Calculated properties

| crystal | symmetry | system | functional | result |
|---|---|---|---|---|
| bridgmanite (MgSiO3) | Pnma | - | LDA | electron effective mass 0.44 m_e |
| CsPbF$_{3}$ (cesium lead fluoride) | Pm$\bar{3}$m, No. 221 | on the lattice of CsCaF3 | WC | directionally averaged hole effective mass (harmonic mean) 0.202 m_e |